Simulation summary

Compound; Symmetry; Case; Theory; Remark; Result
O4Sc2Zn spinel; -; point defect In_Zn, 1 in 4; r²SCAN+D3(BJ)-ATM; -; "computed maximum bandgap in the neighbourhood of the Fermi energy 3.088 eV; computed energy separation between the highest filled and lowest empty states 0.000 eV"
As2GeTe4; R-3m, no. 166; -; HSE06 hybrid DFT; -; "computed maximum bandgap in the neighbourhood of the Fermi energy 0.549 eV; computed energy separation between the highest filled and lowest empty states 0.549 eV"
Ge8S3Se4Te; Cm, no. 8; -; HSE06 hybrid DFT; -; "computed maximum bandgap in the neighbourhood of the Fermi energy 0.372 eV; computed energy separation between the highest filled and lowest empty states 0.372 eV"
B3As2Sb; I-4m2; S substituting for As, 1 in 10; GGA-PBEsol; -; "computed maximum bandgap in the neighbourhood of the Fermi energy 0.659 eV; computed energy separation between the highest filled and lowest empty states 0.000 eV"
rhombohedral barium bismuth oxide; -; point defect Mg_Bi (site 1 of 2), 12.5% Mg; HSE06 hybrid DFT; -; "computed maximum bandgap in the neighbourhood of the Fermi energy 0.232 eV; computed energy separation between the highest filled and lowest empty states 0.000 eV"
Na2ZrSe3; C2/m; -; RS-DDH; -; "computed maximum bandgap in the neighbourhood of the Fermi energy 2.213 eV; computed energy separation between the highest filled and lowest empty states 2.213 eV"
MgO8P2Sn; C2/m, no. 12; point defect Ge_P, 1 in 6; HSE12s; doubtful; computed maximum bandgap in the neighbourhood of the Fermi energy 3.131 eV
AlGa4InSb6; Cm, no. 8; point defect Vac_Ga^{0} (site 2 of 2), 36-atom cell; r2SCAN meta-GGA; -; "computed maximum bandgap in the neighbourhood of the Fermi energy 0.414 eV; computed energy separation between the highest filled and lowest empty states 0.000 eV"
MgCdHgS3; Cm; neutral Hg vacancy (site 2 of 2), 24-atom cell; optB86b-vdW; doubtful: the moment doesn't fit the electron count, so bands are partly filled on this k-mesh; "computed maximum bandgap in the neighbourhood of the Fermi energy 1.008 eV; computed energy separation between the highest filled and lowest empty states 0.000 eV"
orthorhombic beryllium silicon nitride; Pna21, no. 33; -; evGW0@r²SCAN; -; "computed maximum bandgap in the neighbourhood of the Fermi energy 6.878 eV; computed energy separation between the highest filled and lowest empty states 6.878 eV"
Mg2S5SeZn4; Cm, no. 8; point defect Cu_i^{0}, 36-atom cell; HSE06 hybrid DFT; -; "computed maximum bandgap in the neighbourhood of the Fermi energy 2.886 eV; computed energy separation between the highest filled and lowest empty states 0.000 eV"
BiFS; Pnma, no. 62; point defect Sb_Bi, 1 in 8; GW (G0W0@r²SCAN); -; "computed maximum bandgap in the neighbourhood of the Fermi energy 2.647 eV; computed energy separation between the highest filled and lowest empty states 2.647 eV"
Cs2H2S4Th; P-1, no. 2; point defect Br_S (next to 2 Th), 1 in 16; HSE06 hybrid DFT; doubtful; "computed maximum bandgap in the neighbourhood of the Fermi energy 3.055 eV; total spin moment m_s of the cell 1 Bohr magnetons"
CuGa4InSe8; P-42m, no. 111; -; HSE06 hybrid DFT; -; "computed maximum bandgap in the neighbourhood of the Fermi energy 1.344 eV; computed energy separation between the highest filled and lowest empty states 1.344 eV"
Bi2Si3O9; P63/m; Y substituting for Bi, 1 in 4; r²SCAN+D3(BJ); -; "computed maximum bandgap in the neighbourhood of the Fermi energy 4.303 eV; computed energy separation between the highest filled and lowest empty states 4.303 eV"
GeC; P3m1; Al substituting for Ge (site 5 of 5), 1 in 15; r2SCAN meta-GGA; -; "computed maximum bandgap in the neighbourhood of the Fermi energy 2.102 eV; computed energy separation between the highest filled and lowest empty states 0.000 eV"